First-principles data

| formula | case | functional | remark | result |
|---|---|---|---|---|
| amorphous 2:1:2 indium-gallium-zinc oxide | O vacancy (charge +1; the missing O was bonded to 3 In; nearest metals In at 2.1 Å, In at 2.2 Å, In at 2.6 Å, In at 3.3 Å and Zn at 3.5 Å) | LAK on r²SCAN geometries | not checked against measurements; a learned potential made the glass; this form is never the stable one in HSE06 | standard deviation of the full EPR spectrum due to In, Ga and H hyperfine splittings 320.2 mT; residual In, Ga and H hyperfine-induced ESR width without the dominant nucleus (SD of the full spectrum about its centre) 37.2 mT; spin PR (fraction of the ~160-atom supercell) 0.047 |
| amorphous 1:3:6 indium-gallium-zinc oxide | interstitial H (charge 0; as H on metal; nearest metals Zn at 1.7 Å, Zn at 1.7 Å, Zn at 2.6 Å, Zn at 3.3 Å and Ga at 3.4 Å) | r²SCAN | not checked against measurements; a learned potential made the glass; the structure isn't a minimum in HSE06; this form is never the stable one in HSE06 | standard deviation of the full EPR spectrum due to In, Ga and H hyperfine splittings 6.3 mT; residual In, Ga and H hyperfine-induced ESR width without the dominant nucleus (SD of the full spectrum about its centre) 3.2 mT; spin PR (fraction of the ~150-atom supercell) 0.053 |
| a-InGaZnO4 (low density, 4.75 g/cc) | O vacancy (charge +1; the missing O was bonded to 2 In and 1 Ga; nearest metals Ga at 1.8 Å, In at 2.3 Å, In at 2.6 Å, Zn at 2.7 Å and Ga at 3.1 Å) | HSE06 on r²SCAN geometries | not checked against measurements; a learned potential made the glass; this form is never the stable one in HSE06 | standard deviation of the full EPR spectrum due to In, Ga and H hyperfine splittings 77.5 mT; residual In, Ga and H hyperfine-induced ESR width without the dominant nucleus (SD of the full spectrum about its centre) 30.4 mT; spin PR (fraction of the ~170-atom supercell) 0.035 |
| amorphous 3:1:2 indium-gallium-zinc oxide | interstitial H (charge 0; as H on metal; nearest metals Zn at 1.8 Å, In at 2.3 Å, In at 2.8 Å, Zn at 3.0 Å and Ga at 3.1 Å) | r²SCAN | not checked against measurements; a learned potential made the glass; the structure isn't a minimum in HSE06; this form is never the stable one in HSE06 | standard deviation of the full EPR spectrum due to In, Ga and H hyperfine splittings 24.7 mT; residual In, Ga and H hyperfine-induced ESR width without the dominant nucleus (SD of the full spectrum about its centre) 16.6 mT; spin PR (fraction of the ~170-atom supercell) 0.028 |
| amorphous 1:3:2 indium-gallium-zinc oxide | O vacancy (charge +1; the missing O was bonded to 2 Ga and 1 Zn; nearest metals Zn at 2.0 Å, Ga at 2.3 Å, Ga at 2.4 Å, Ga at 3.0 Å and In at 3.4 Å) | LAK on r²SCAN geometries | not checked against measurements; a learned potential made the glass; this form is never the stable one in HSE06 | standard deviation of the full EPR spectrum due to In, Ga and H hyperfine splittings 252.2 mT; residual In, Ga and H hyperfine-induced ESR width without the dominant nucleus (SD of the full spectrum about its centre) 32.1 mT; spin PR (fraction of the ~170-atom supercell) 0.050 |
| Ga-Zn-O in the amorphous phase (Ga:Zn at. ratio 1:2) | O vacancy (charge +1; the missing O was bonded to 4 Zn; nearest metals Zn at 1.8 Å, Zn at 2.4 Å, Zn at 2.5 Å, Zn at 2.5 Å and Ga at 3.2 Å) | LAK on r²SCAN geometries | not checked against measurements; a learned potential made the glass; this form is never the stable one in HSE06 | standard deviation of the full EPR spectrum due to In, Ga and H hyperfine splittings 2.0 mT; residual In, Ga and H hyperfine-induced ESR width without the dominant nucleus (SD of the full spectrum about its centre) 1.5 mT; spin PR (fraction of the ~160-atom supercell) 0.052 |
| Ga-Zn-O in the amorphous phase (Ga:Zn at. ratio 2:1) | O vacancy holding two H (charge +1; as two H on metals; the missing O was bonded to 2 Ga and 2 Zn; nearest metals Ga at 2.2 Å, Zn at 2.4 Å, Ga at 2.4 Å, Zn at 2.6 Å and Ga at 3.6 Å) | LAK on r²SCAN geometries | not checked against measurements; a learned potential made the glass; this form is never the stable one in HSE06 | standard deviation of the full EPR spectrum due to In, Ga and H hyperfine splittings 16.7 mT; residual In, Ga and H hyperfine-induced ESR width without the dominant nucleus (SD of the full spectrum about its centre) 6.7 mT; spin PR (fraction of the ~170-atom supercell) 0.037 |
| In-Ga-O in the amorphous phase (In:Ga at. ratio 1:5) | O vacancy (charge +1; the missing O was bonded to 3 Ga; nearest metals Ga at 1.5 Å, Ga at 1.9 Å, Ga at 2.1 Å, Ga at 3.2 Å and Ga at 3.5 Å) | r²SCAN | not checked against measurements; a learned potential made the glass; this form is never the stable one in HSE06 | standard deviation of the full EPR spectrum due to In, Ga and H hyperfine splittings 86.8 mT; residual In, Ga and H hyperfine-induced ESR width without the dominant nucleus (SD of the full spectrum about its centre) 15.4 mT; spin PR (fraction of the ~180-atom supercell) 0.035 |
| amorphous 1:4:1 indium-gallium-zinc oxide | O vacancy (charge +1; the missing O was bonded to 1 Ga and 2 Zn; nearest metals Zn at 1.6 Å, Ga at 2.0 Å, Zn at 2.2 Å, Ga at 3.2 Å and In at 3.6 Å) | r²SCAN | not checked against measurements; a learned potential made the glass; this form is never the stable one in HSE06 | standard deviation of the full EPR spectrum due to In, Ga and H hyperfine splittings 34.6 mT; residual In, Ga and H hyperfine-induced ESR width without the dominant nucleus (SD of the full spectrum about its centre) 10.2 mT; spin PR (fraction of the ~170-atom supercell) 0.048 |
| Ga2O3 in the amorphous phase | O vacancy holding two H (charge +1; as one H on metal and a hydroxyl; the missing O was bonded to 3 Ga; nearest metals Ga at 1.9 Å, Ga at 1.9 Å, Ga at 2.5 Å, Ga at 3.3 Å and Ga at 3.5 Å) | HSE06 on r²SCAN geometries | not checked against measurements; a learned potential made the glass; this form is never the stable one in HSE06 | standard deviation of the full EPR spectrum due to In, Ga and H hyperfine splittings 159.5 mT; residual In, Ga and H hyperfine-induced ESR width without the dominant nucleus (SD of the full spectrum about its centre) 8.0 mT; spin PR (fraction of the ~180-atom supercell) 0.021 |
| amorphous 3:1:1 indium-gallium-zinc oxide | O vacancy (charge +1; the missing O was bonded to 4 In; nearest metals In at 2.1 Å, In at 2.2 Å, In at 2.5 Å, In at 2.6 Å and In at 3.6 Å) | HSE06 on r²SCAN geometries | not checked against measurements; a learned potential made the glass; the structure isn't a minimum in HSE06; this form is never the stable one in HSE06 | standard deviation of the full EPR spectrum due to In, Ga and H hyperfine splittings 279.6 mT; residual In, Ga and H hyperfine-induced ESR width without the dominant nucleus (SD of the full spectrum about its centre) 167.0 mT; spin PR (fraction of the ~170-atom supercell) 0.049 |
| amorphous 1:1:2 indium-gallium-zinc oxide | O vacancy holding two H (charge +1; as H2; the missing O was bonded to 2 In and 2 Zn; nearest metals In at 2.1 Å, Zn at 2.3 Å, In at 2.6 Å, Zn at 3.0 Å and Ga at 3.4 Å) | LAK on r²SCAN geometries | not checked against measurements; a learned potential made the glass; it may ionize in a larger cell; this form is never the stable one in HSE06 | standard deviation of the full EPR spectrum due to In, Ga and H hyperfine splittings 580.3 mT; residual In, Ga and H hyperfine-induced ESR width without the dominant nucleus (SD of the full spectrum about its centre) 22.6 mT; spin PR (fraction of the ~160-atom supercell) 0.031 |